trigonal Sn₂BaTe₃ (space group P-3m1), carriers: both
functional: PBEsol, with HSE06's band energies
momentum relaxation time τm for holes: 27 fs
absolute value of the Seebeck coefficient S at p = 10¹⁸ cm⁻³ (p-type, same model): 300 μV/K
relative contribution of acoustic modes to the resistivity of holes, to the nearest 5%: 0.00 %
hole density-of-states effective mass (HSE06 bands): 0.25 m₀
ambipolar charge-carrier mobility (μ_amb): 215 cm2/V·s

orthorhombic bismuth oxysulfide (space group Pnnm)
functional: PBEsol, with HSE06's band energies
momentum relaxation time τm for holes: 10 fs
μh (best axis, full matrix elements): 39 cm2/V·s
absolute value of the Seebeck coefficient S at p = 10¹⁸ cm⁻³ (p-type, same model): 540 μV/K
hole density-of-states effective mass (HSE06 bands): 2.73 m₀
μ(m*_DOS/m0)^(3/2) for electrons: 26 cm2/V·s
hole weighted mobility μw (mobility × DOS mass^(3/2)): 82 cm2/V·s

β-AgI (space group P63mc)
functional: PBEsol, with HSE06's band energies
momentum relaxation time τm for holes: 18 fs
c-axis hole mobility (tetragonal, trigonal or hexagonal crystal): 30 cm2/V·s
μh (best axis, full matrix elements): 41 cm2/V·s
absolute value of the Seebeck coefficient S at p = 10¹⁸ cm⁻³ (p-type, same model): 500 μV/K
hole density-of-states effective mass (HSE06 bands): 0.83 m₀
electron mobility perpendicular to the c axis in a tetragonal, trigonal or hexagonal crystal: 210 cm2/V·s